First-principles data

| Compound | Space group | Case | Method | Remark | Result |
|---|---|---|---|---|---|
| BaIrGeO₆ | P312 | +1% isotropic strain within the (0001) plane | MACE-MPA-0 (machine-learned potential) | - | strain energy 1.735 meV/atom; mean in-plane stress σ∥ (positive = tensile) 1.814 GPa |
| Cu4In2Sn | R-3m | - | r²SCAN | doubtful | electronic density of states near the Fermi level (within about 0.2 eV) 0.243 states/eV per atom |
| CoNiCu6 | P4/mmm | on the lattice of NiPtCu6 | r²SCAN | - | electronic density of states near the Fermi level (within about 0.2 eV) 0.430 states/eV per atom; spin polarization near EF -21.07 %; largest atomic spin magnetic moment 1.894 μ_B |
| GaB₃N₄ | Imm2 | under 2 GPa pressure | r2SCAN+D3(BJ) | - | electron effective mass m* 0.52 m_0 |